With a collision-limit estimate on PBE0-D3(BJ), we obtain for the gas-phase reaction AlBr3(CO) → AlBr3 + CO (remark: not checked against measurements) a log10 of the upper limit to the high-pressure-limit rate constant (s⁻¹) at 200 °C of 11.4, a log10 of the upper limit to the high-pressure-limit rate constant (s⁻¹) at 300 °C of 12.4 and a log10 of the upper limit to the high-pressure-limit rate constant (s⁻¹) at 400 °C of 13.1.
With r²SCAN-D4//ωB97X-D3(BJ), we obtain for the gas-phase ion-pair formation e⁻ + Au(PMe3) → Au⁻ + PMe3⁺ + e⁻ (remark: not checked against measurements) a reaction threshold energy from thermochemistry at 0 K of 6.98 eV.
Calculations on MnI(CO)₅⁺ → Mn(CO)₅⁺ + I (gas phase) with ωB97M-V//ωB97X-D3(BJ) (remark: not checked against measurements; far from the other functionals; the double hybrid and the other functionals disagree) yield a ΔE_diss(0 K) of 1.28 eV.
Calculations on Ta_Rh at the (110) APB in RhAl (rhodium aluminide) (Pm-3m, No. 221) (with a shift of 1/2[1-11], after sliding sideways from the ideal structure) with DFT-r2SCAN yield a magnetic moment of the tantalum atom at a site remote from the fault plane of 1.17 Bohr magnetons.
With r²SCAN ΔSCF on r²SCAN+rVV10 geometries, we obtain for a C atom (in C3H9Si; bonded to 3 H and Si; C-Si 1.89 Å; one of 2 alike) of reacted SiMe3(NHSiMe3) (split into C3H10NSi (on Ta) and C3H9Si (on Ta)) on adsorbate-free cubic-phase TaN(100) with structural distortion (coverage 0.65 per nm²) (remark: its lab check passed, but had no case like this; the thin slab distorts; the surface is metastable, as it has a lower form; the slab is probably too thin, so it may be 0.4 eV off; other products may be lower) a binding energy of the C 1s photoemission line (zero at the Fermi level, calibrated using one measured line) of 284.45 eV.
With transition-state theory on r²SCAN+rVV10, we obtain for the reaction PH3(g) → PH2* + H* (dissociative adsorption) at two neighbouring rebonded atoms at a step's foot (bare Si and bare Si) on clean Si(001)-(2×1) surface with rebonded SB step edges (4.73 nm² cell) (remark: this method missed its lab check on barriers; other bonds change too; the steps were kept buckled, though a level form with spins is lower in some methods) a lg(k/s⁻¹), adsorbed state → TS, at 400 °C of 11.3, a lg(k/s⁻¹), adsorbed state → TS, at 600 °C of 11.5, a lg(k/s⁻¹), adsorbed state → TS, at 800 °C of 11.7 and a lg(k/s⁻¹), adsorbed state → TS, at 1000 °C of 11.8.
With RPBE//rev-vdW-DF2, we obtain for decomposition of adsorbed Ni(CO)₃ to adsorbed Ni(CO)₂ and adsorbed CO on Al/Ni-terminated NiAl(110) (remark: this method puts whole depositions too far uphill) a reaction energy for separately adsorbed reactants and products of -0.12 eV.
Calculations on the Oᵢ–Oᵢ pair in quartz (silicon dioxide) (P3₂21, No. 154) (charge 0, spin 1, about C1 symmetry, nucleus: O with 2 Si at 1.62 Å, 2.78 Å from the atom with the most spin) with PBEsol on HSE06 geometries yield an isotropic part of the ¹⁷O hyperfine tensor of -2.15 MHz, a uniaxial hyperfine constant b of the oxygen-17 nucleus (A∥ = a + 2b) of -0.79 MHz, a CQ(¹⁷O) of -5.35 MHz and a Voronoi spin population of the atom of 0.007 electrons.